| Compound | System | Theory | Remark | Result |
|---|---|---|---|---|
| amorphous indium gallium zinc oxide with an atomic ratio of In:Ga:Zn = 3:1:1 | metal with a share of the trapped electrons at interstitial H (charge -1; with two electrons trapped on metals) | HSE06 on r2SCAN geometries | such values missed their lab check; a learned potential made the glass; most sites may ionize in a larger cell; some sites include a lasting rearrangement of the glass; most sites are probably less stable than at charge +1 | average magnitude of C_Q(⁷¹Ga) over 5 such Ga sites 23.8 MHz; absolute ⁷¹Ga C_Q (lowest of 5 sites where that metal is Ga) 11.5 MHz; maximum magnitude of C_Q(⁷¹Ga) over 5 such Ga sites 40.8 MHz; ⁷¹Ga NMR C_Q magnitude spread (1σ, 5 sites where that atom is Ga) 12.0 MHz |
| appearance of H⁺ from gaseous HCN under electron impact (co-products: CN + 2 e⁻) | parent molecule: hydrogen cyanide | PBE0-D3(BJ)//ωB97X-D3(BJ) | - | thermodynamic threshold energy at 0 K 19.06 eV |
| Co/Si-terminated CoSi(100) with one Si atom in the outermost plane replaced by C | - | rev-vdW-DF2 | this method missed its lab check on pure metals | energy of the impurity at this site relative to the same kind of site 4.4 Å deep (negative means more stable here) -1.18 eV |
| a-SiC:H with 42 at.% H (modeled as Si40C44H60) | reaction Si-C + HF → Si-F + H-C of one molecule with one Si-C bond, for one 1.9 Å bond chosen for a low-energy transition state, attacked Si bonded to 4 C, leaving C bonded to 4 Si at 86°, 121° and 122° to that bond | PBE0-D3(BJ) on r2SCAN+rVV10 geometries | not checked against measurements; the glass is a bond-switching model | reactant complex energy with respect to the isolated molecule and the empty glass -0.32 eV |
| the gas-phase ligand exchange HfI4 + Al(CH3)2Cl → HfClI3 + Al(CH3)2I | - | collision-limit rate theory on PBE0-D3(BJ)//ωB97X-D3(BJ) | not checked against measurements; no saddle was found, and the real rate may be far lower | log10 of an upper limit on the rate constant (cm³ molecule⁻¹ s⁻¹) at 100 °C in the high-pressure limit -9.6; log10 of an upper limit on the rate constant (cm³ molecule⁻¹ s⁻¹) at 200 °C in the high-pressure limit -9.6; log10 of an upper limit on the rate constant (cm³ molecule⁻¹ s⁻¹) at 300 °C in the high-pressure limit -9.6; log10 of an upper limit on the rate constant (cm³ molecule⁻¹ s⁻¹) at 400 °C in the high-pressure limit -9.5 |
| pristine NiAl (110) facet | C atom (bonded to H and 2 C, and to Ni of the surface) of intact adsorbed MgCp2, coverage 1.08 × 10¹⁴ cm⁻² | r2SCAN ΔSCF on r2SCAN+rVV10 geometries | its lab check passed, but had no case like this; partly dissociated, with a bond stretched by over 18% | binding energy E_b of the carbon 1s level with respect to the Fermi energy after calibration to one experimental line 284.01 eV |
| elementary step *Ti(NH2)F4 → *Ti(HF)(NH)F3 on the N/Ti-terminated (100) surface of TiN | - | optB88-vdW//rev-vdW-DF2 | the same calculation in rev-vdW-DF2 missed its lab check; no saddle, and the path may rise further | proposed-path barrier height above the adsorbed initial state 1.71 eV |
| Nb-substituted ZnO (P63mc, Zn-site dopant fraction 2.78%, dopant concentration 1.2×10²¹ cm⁻³) | periodic array of neutral dopants, at the undoped r2SCAN lattice, site symmetry m, no spin-orbit coupling | HSE06 on r2SCAN geometries | not checked against measurements; another form is close in energy, and other methods may prefer it | Nb-projected weight of the conduction-band edge 1.0 %; CB edge exchange splitting (minority spin minus majority spin) 0.130 eV |
| O vacancy with added S near the amorphous HfO2/amorphous In2O3 interface | 1.0 Å into the a-HfO2 from interface 1 | HISS | one site in one model; one charge is only metastable; the same calculation in HSE06 missed its lab check | +2/+1 CTL referenced to the VBM of amorphous In2O3 3.45 eV |
| the gas-phase dissociative electron attachment e⁻ + Al(allyl) → Al⁻ + allyl | - | B2GP-PLYP-D3(BJ)//ωB97X-D3(BJ) | not checked against measurements | thermodynamic threshold energy at 0 K 2.33 eV |
| RuCl2(CO)3* on mixed Ru/Si-terminated RuSi(110) (CsCl structure) | - | RPBE//rev-vdW-DF2 | the same calculation in rev-vdW-DF2 missed its lab check on binding energies | Gibbs adsorption energy within the harmonic approximation at 200 °C and 10 Pa 0.25 eV; Gibbs adsorption energy within the harmonic approximation at 300 °C and 10 Pa 0.54 eV; Gibbs adsorption energy within the harmonic approximation at 400 °C and 10 Pa 0.83 eV |
| NH2NH on NH/Rh(111) at a precoverage of 7.9 NH/nm² | supercell area of 1.01 nm² | rev-vdW-DF2 | this method missed its lab check on clean surfaces | formation energy w.r.t. NH3(g) + H2(g) 2.16 eV; change in E_ads with respect to the pristine surface (positive = less strongly bound) 1.71 eV |
| amorphous In-Ga-Zn oxide (In:Ga:Zn = 2:1:1) | O atom (bonded to 1 In, 1 Ga and 1 Zn; to 2 In and 1 Zn without the defect; 2.56 Å from the defect) at an O vacancy holding one H (charge -1; as H on metal; the missing O was bonded to 3 In and 1 Zn; nearest metals Zn at 1.9 Å, In at 2.2 Å, In at 2.2 Å, In at 2.8 Å and Zn at 3.5 Å) | DFT (r2SCAN) | such values missed their lab check; a learned potential made the glass; it may ionize in a larger cell; metals trap two of the electrons, and in HSE06 such forms are almost never as stable as charge +1; the sign means little, as η is near 1 | ¹⁷O quadrupole coupling constant (C_Q) -2.15 MHz; EFG asymmetry parameter η 0.93 |
| organosilicate glass (SiCOH) with CH3/Si = 1 (Si22C22O33H66 model) | reaction Si-O + HBr → Si-Br + H-O of one molecule with one Si-O bond, scissile bond 1.65 Å, one site picked for low product energy, Si reaction center bound to 3 O and 1 C, departing O bound to 2 Si at 128° from the scissile bond | transition-state theory on r2SCAN+rVV10 | not checked against measurements; the glass is a bond-switching model; may be several orders of magnitude too high; rough, as the saddle's unstable mode wasn't resolved; no tunnelling or back reaction | log10 of the first-order rate constant in s⁻¹ at 25 °C for a molecule adjacent to the bond -10.7; log10 of the reaction rate per bond in s⁻¹ at 25 °C, in equilibrium with the gas at 1 bar -15.4 |
| the gas-phase dissociation TaO(OH)2⁻ → TaO(OH)⁻ + OH | - | ωB97M-V//ωB97X-D3(BJ) | not checked against measurements | ΔE_diss(0 K) 5.47 eV |
| shorted ferroelectric capacitor with P4mm BaTiO3(001) meeting the terminal Ru plane of RuAl(001) at both interfaces | 16 cation planes thick, ending in TiO2 below and BaO above, CsCl-type RuAl strained to fit the film, abrupt single-domain model, polarized toward the top interface | r2SCAN+rVV10 | not checked against measurements | bulk value of the average out-of-plane cation–anion polar shift 0.14 Å |